DFT results

Compound & Space group & Case & Functional & Remark & Result \\
\hline
Ta4ThS8 & P63/mmc, no. 194 & - & hybrid DFT (HSE06) & - & theoretical band gap 0.99 eV \\
Bi2K4S & C2/m, no. 12 & (20-1) face & DFT (r2SCAN) & on (20−1), C next to K, O to Bi and K & barrier to splitting gaseous CO2 in r2SCAN 0.55 eV; barrier to splitting adsorbed CO2 in r2SCAN 1.91 eV; transition-state energy for splitting CO2 in r2SCAN 0.55 eV; energy of CO2's fragments side by side in r2SCAN 0.44 eV \\
Ti7HfBaO3N7 & I4/mmm, no. 139 & - & DFT (r2SCAN) & - & density 6.28 g/cm³; energy above competing phases 62 meV/atom; cohesive energy 6.71 eV/atom; states at Fermi level 0.28 per eV per atom \\
Hf2C & P-3m1, no. 164 & - & DFT (r2SCAN) & - & energy of formation -0.73 eV/atom \\